Q: What does r2SCAN+rVV10 give for a-Hf–Ta–Al–Zr–O (11.8 at.% Hf, 9.5 at.% Ta, 5.9 at.% Al, 5.6 at.% Zr and 67.3 at.% O) (remark: a learned potential made the glass)?
A: The constant-volume specific heat (harmonic approximation, 500 K) is 0.394 J/(g K) and the constant-volume specific heat (harmonic approximation, 600 K) is 0.409 J/(g K).

Task: estimate the r2SCAN+rVV10 result for amorphous (SiO2)0.87(Y2O3)0.102(B2O3)0.028 (remark: a learned potential made the glass).
Answer: constant-volume specific heat (harmonic approximation, 500 K) 0.841 J/(g K) and constant-volume specific heat (harmonic approximation, 600 K) 0.893 J/(g K)